DFT-r2SCAN gives the (010) surface of TlBi7In3IrTa4O28 [P1] (remark: perhaps lowered by a distortion) a surface energy of 0.91 J m⁻².

DFT-r2SCAN predicts that the (10-17) surface of ScTi2Mo2Ru2 [R-3m] has a surface energy of 2.52 J m⁻².

DFT-r2SCAN predicts that the (11-20) surface plane of Pt5Al6O12 (platinum aluminum oxide) [P-62m, no. 189] has a surface energy of 1.41 J m⁻².

r2SCAN+rVV10 predicts that the (10-10) surface plane of wurtzite boron phosphide has a surface energy of 1.80 J m⁻².

r2SCAN+rVV10 predicts that the (2 1 1) surface plane of RaTiO3 (radium titanium oxide) [P4mm, no. 99] has a surface energy of 1.09 J m⁻².

DFT-r2SCAN predicts that the (1 1 0) surface plane of NaMgSbO4 [Pbcn, no. 60] has a surface energy of 0.77 J m⁻².

r2SCAN+rVV10 predicts that the (0 0 1) surface plane of CdInO(OH)2F [Cm, no. 8] (remark: may be polar) has a surface energy of 0.84 J m⁻².

r2SCAN+rVV10 predicts that the (01-18) surface of CaAlC [R-3m] has a surface energy of 1.09 J m⁻².

DFT-r2SCAN predicts that the (100) surface of KGaS2 [I-42d] has a surface energy of 0.48 J m⁻².

DFT-r2SCAN gives the (013) surface of Ba3NTe [Imma] a surface energy of 0.36 J m⁻².

DFT-r2SCAN predicts that the (1 1 1) surface plane of Au3In7 intermetallic [Im-3m, no. 229] has a surface energy of 0.47 J m⁻².

r2SCAN+U gives the (0 0 1) surface plane of cobalt oxyfluoride [Pmn21, no. 31] (remark: may be polar) a surface energy of 2.18 J m⁻².

r2SCAN+rVV10 predicts that the (0 1 2) surface plane of ordered La2Te1.5S1.5 [Pmc21, no. 26] (remark: may be polar) has a surface energy of 0.70 J m⁻².

r2SCAN+D4 predicts that the (1 0 3) surface plane of LaBiO2I2 [P4mm, no. 99] has a surface energy of 0.47 J m⁻².

DFT-r2SCAN gives the (2 2 -1) surface plane of vanadium dioxide [P21/c, no. 14] a surface energy of 0.70 J m⁻².

r2SCAN+U+rVV10 gives the (0 0 1) surface plane of LiCrF6 (lithium chromium fluoride) [Pna21, no. 33] (remark: perhaps lowered by a distortion) a surface energy of 0.24 J m⁻².

DFT-r2SCAN predicts that the (1 -1 0) surface plane of ErY2CuO6 (erbium yttrium copper oxide) [P1, no. 1] has a surface energy of 0.98 J m⁻².

DFT-r2SCAN gives the (0 0 1) surface plane of Y5Ni10Al2 intermetallic [Cm, no. 8] (no spin) a surface energy of 1.66 J m⁻².

DFT-r2SCAN predicts that the (2-11) surface of Hf12O23 [P1] has a surface energy of 1.07 J m⁻².

DFT-r2SCAN predicts that the (221) surface of CsCl-type RhIn [Pm-3m] has a surface energy of 1.41 J m⁻².

DFT-PBEsol gives the (11-22) surface plane of Pd2HfGa intermetallic [P63/mmc, no. 194] a surface energy of 1.90 J m⁻².

r2SCAN+rVV10 gives the (100) surface of CsAgZrS3 [P21/m] a surface energy of 0.50 J m⁻².

DFT-r2SCAN predicts that the (0 1 0) surface plane of Ga6Ge2BiAs3 [Cm, no. 8] has a surface energy of 0.53 J m⁻².

r2SCAN+rVV10 predicts that the (101) surface of NaLi3TiTeSe3 [P21] has a surface energy of 0.32 J m⁻².

r2SCAN+rVV10 predicts that the (010) surface of GeTa4Te4 [Ibam] has a surface energy of 0.15 J m⁻².

DFT-r2SCAN predicts that the (1 1 -1) surface plane of FeNiAs (iron nickel arsenide) [Pm, no. 6] has a surface energy of 1.12 J m⁻².

DFT-r2SCAN gives the (0 0 1) surface plane of Mn13Ge2 (manganese germanide) [P-1, no. 2] a surface energy of 1.48 J m⁻².

DFT-r2SCAN gives the (102) surface of Zr3Re2OsSi2B [Amm2] a surface energy of 2.64 J m⁻².

r2SCAN+rVV10 gives the (1 0 0) surface plane of NbSeS [Pnma, no. 62] a surface energy of 0.18 J m⁻².

DFT-r2SCAN predicts that the (001) surface of ThCoGe2 [Cmcm] (no spin) has a surface energy of 1.30 J m⁻².

DFT-r2SCAN predicts that the (1 2 0) surface plane of Pd5Tl3 intermetallic [Pbcm, no. 57] has a surface energy of 0.92 J m⁻².

DFT-r2SCAN predicts that the (1 0 -1) surface plane of La23TcO24(O2)12 [Pm, no. 6] (remark: perhaps lowered by a distortion) has a surface energy of 0.52 J m⁻².